We ran GGA-PBEsol on CsHF (space group C2/m) (-1.5% uniaxial strain along [100]) and found that its maximum first-shell bond length around hydrogen is 0.773 angstrom and its mean transverse strain ε$_{trans}$ is 0.224 %.
We ran rVV10 on TlTeH (space group P$\bar{1}$) (biaxially strained by -0.8% in the (100) plane) and found that its maximum first-shell bond length around hydrogen is 0.754 angstrom.